Mn2(HPO3)F2 [Pnma]
functional: r²SCAN+U shifted to the HSE06 gap
refractive index for 589 nm light polarised parallel to the a-axis: 1.63
refractive index n_b at 589 nm: 1.64
refractive index at 589 nm for light polarized along c: 1.62

BaY6Si3B6O24F2 [P3m1]
functional: r²SCAN shifted to the HSE06 gap
refractive index perpendicular to the c axis at 589 nm: 1.77
refractive index at 589 nm for light polarized along c: 1.75

C₅H₉Br₄FeN₂ [#4]
functional: r²SCAN+rVV10 shifted to the HSE06 gap
refractive index n at 31° from [100] (λ = 589 nm): 1.85
refractive index n_b at 589 nm: 1.86
refractive index at 589 nm at 31° to the c axis: 1.89

GeMnNi₂O₆ [#146]
functional: r²SCAN+U shifted to the HSE06 gap
refractive index perpendicular to the c axis at 589 nm: 2.60
refractive index at 589 nm for light polarized along c: 2.64